{"compound": "Bi2SnCa", "space_group": "I-42d", "system": "temperature: 300, bands: hse06, doping: 20", "method": "Boltzmann transport at a constant relaxation time (r²SCAN's bands fitted to HSE06's, with spin-orbit coupling)", "Seebeck coefficient with 10²⁰ electrons per cm³ at 300 K from the bands alone [μV/K]": -114, "conductivity mass with 10²⁰ electrons per cm³ at 300 K [mₑ]": 0.57, "complexity factor with 10²⁰ electrons per cm³ at 300 K": 2.0, "peak power factor with electrons at 300 K for 10 fs [μW/(cm K²)]": 6.7, "peak power factor with electrons at 300 K for 10 fs along the best axis [μW/(cm K²)]": 7.7, "ratio of the best axis's peak power factor with electrons at 300 K to the worst axis's at that doping": 1.4}
{"compound": "Hf4Te3Se3S2", "space_group": "P3m1", "system": "temperature: 300, bands: hse06, doping: 20", "method": "Boltzmann transport at a constant relaxation time (r²SCAN's bands fitted to HSE06's, with spin-orbit coupling)", "Seebeck coefficient with 10²⁰ electrons per cm³ at 300 K from the bands alone [μV/K]": -141, "conductivity mass with 10²⁰ electrons per cm³ at 300 K [mₑ]": 0.65, "complexity factor with 10²⁰ electrons per cm³ at 300 K": 2.5, "peak power factor with electrons at 300 K for 10 fs [μW/(cm K²)]": 9.5, "peak power factor with electrons at 300 K for 10 fs along the best axis [μW/(cm K²)]": 13.8, "ratio of the best axis's peak power factor with electrons at 300 K to the worst axis's at that doping": 9.4}
{"compound": "CuBiTeSe", "space_group": "R3m", "system": "temperature: 300, bands: hse06, doping: 20", "method": "Boltzmann transport at a constant relaxation time (r²SCAN's bands fitted to HSE06's, with spin-orbit coupling)", "Seebeck coefficient with 10²⁰ electrons per cm³ at 300 K from the bands alone [μV/K]": -37, "conductivity mass with 10²⁰ electrons per cm³ at 300 K [mₑ]": 0.25, "complexity factor with 10²⁰ electrons per cm³ at 300 K": 1.1, "peak power factor with electrons at 300 K for 10 fs [μW/(cm K²)]": 1.8, "peak power factor with electrons at 300 K for 10 fs along the best axis [μW/(cm K²)]": 2.7, "ratio of the best axis's peak power factor with electrons at 300 K to the worst axis's at that doping": 22.0}
{"compound": "Sn3Ge", "space_group": "Pmn21", "system": "temperature: 300, bands: hse06, doping: 20", "method": "Boltzmann transport at a constant relaxation time (r²SCAN's bands fitted to HSE06's, with spin-orbit coupling)", "Seebeck coefficient with 10²⁰ electrons per cm³ at 300 K from the bands alone [μV/K]": -75, "conductivity mass with 10²⁰ electrons per cm³ at 300 K [mₑ]": 0.12, "complexity factor with 10²⁰ electrons per cm³ at 300 K": 9.9, "peak power factor with electrons at 300 K for 10 fs [μW/(cm K²)]": 14.1, "peak power factor with electrons at 300 K for 10 fs along the best axis [μW/(cm K²)]": 14.4, "ratio of the best axis's peak power factor with electrons at 300 K to the worst axis's at that doping": 1.0}
{"compound": "Ba3SiO", "space_group": "I4/mcm", "system": "temperature: 300, bands: hse06, doping: 20", "method": "Boltzmann transport at a constant relaxation time (r²SCAN's bands fitted to HSE06's, with spin-orbit coupling)", "Seebeck coefficient with 10²⁰ electrons per cm³ at 300 K from the bands alone [μV/K]": -76, "conductivity mass with 10²⁰ electrons per cm³ at 300 K [mₑ]": 0.38, "complexity factor with 10²⁰ electrons per cm³ at 300 K": 1.8, "peak power factor with electrons at 300 K for 10 fs [μW/(cm K²)]": 5.0, "peak power factor with electrons at 300 K for 10 fs along the best axis [μW/(cm K²)]": 6.2, "ratio of the best axis's peak power factor with electrons at 300 K to the worst axis's at that doping": 1.4}
{"compound": "PtSiS", "space_group": "P2_13", "system": "temperature: 300, doping: 20", "method": "a constant relaxation time in r²SCAN with spin-orbit coupling", "Seebeck coefficient with 10²⁰ electrons per cm³ at 300 K from the bands alone [μV/K]": -322, "Seebeck coefficient with 10²⁰ holes per cm³ at 300 K from the bands alone [μV/K]": 174}